Simulation summary

Within transition-state theory on r²SCAN+rVV10, the reaction C6H5S* + H* → PhSH at a full inhibitor layer of benzenethiol (bound by PhSH + NH2* → C6H5S* + NH3; 3.4 per nm²) on amorphous Si3N4 with 4.3×10¹⁴ cm⁻² NH2 and 4.3×10¹⁴ cm⁻² NH (A = 1.16 nm² per cell) (remark: this method missed its lab check on layers' densities and losses; from a constrained structure, not a true saddle; its edge-sharing tetrahedra may be unusually reactive; one patch of a glass that a learned potential made; the loss may only thin the layer; the slab has a lower form; with estimated vibrations) is found to have a log10(r_net / s⁻¹) per site at 150 °C, competing reactions neglected of -24.8, a log10(r_net / s⁻¹) per site at 250 °C, competing reactions neglected of -16.5, a log10(r_net / s⁻¹) per site at 350 °C, competing reactions neglected of -11.0 and a log10(r_net / s⁻¹) per site at 450 °C, competing reactions neglected of -7.2.

Within ωB97M-V//ωB97X-D3(BJ), the gas-phase ion-pair formation e⁻ + SnMe3(OH) → SnMe2(OH)⁺ + CH3⁻ + e⁻ (remark: not checked against measurements) is found to have an Eth (thermochemical, 0 K) of 9.50 eV.

Within ωB97M-V//PBE0-D3(BJ), the gas-phase reaction SnF4(NH3) → SnF4 + NH3 (remark: not checked against measurements) is found to have a reaction enthalpy for bond cleavage at 298 K of 115.4 kJ mol⁻¹, a reaction Gibbs free energy at 298 K and 1 bar of 75 kJ mol⁻¹, a reaction Gibbs free energy at 500 K and 1 bar of 48 kJ mol⁻¹ and a reaction Gibbs free energy at 700 K and 1 bar of 20 kJ mol⁻¹.

Within r²SCAN+rVV10, initially unpassivated nickel (111) surface with chlorine adsorbed to an areal density of 4.8 atoms/nm² (surface area of 0.62 nm² per cell) (remark: its electronic state is in doubt) is found to have a mean Bader charge before modification of surface Ni bonded to 1 Cl of the added atoms of -0.04 e, an average Bader charge on surface Ni atoms with 1 added Cl, after surface modification of 0.14 e, a mean Ni–Ni back-bond length before modification, for back bonds that stay intact, surface Ni bonded to 1 of the added Cl of 2.446 Å and a dbb(Ni–Ni), mean over intact back bonds, after modification, surface Ni bonded to 1 added Cl of 2.453 Å.